r2SCAN+rVV10 run on H-terminated Si(100)-(2×1), one H per surface dimer atom, reaction C4H10O3P* + H2O → BuPO3H2 + OH* at a full inhibitor layer of butylphosphonic acid (bound by BuPO3H2 + H* → PC4H10O3* + H2; 5.1 per nm²), 1.18 nm² cell finished: length of the new O-Si bond in the product = 1.63 Å